Br2Cd2Sb (P21/c)
functional: r²SCAN
B_0: 25 GPa

CrO15Re2Ta2 (P-1)
functional: r2SCAN+rVV10
B_0: 48 GPa

B2C2Lu (Pbam)
functional: GGA-PBEsol
B_0: 196 GPa

LuCuSeS (P3m1)
functional: GGA-PBEsol
B_0: 82 GPa